Task: estimate the DFT-LDA result for a neutral S vacancy (next to 1 Ca and 5 Pb) in CaPb4S5 [I4/m] (30-atom cell).
Answer: theoretical largest energy gap near the Fermi level 0.430 eV and theoretical HOMO-LUMO gap 0.430 eV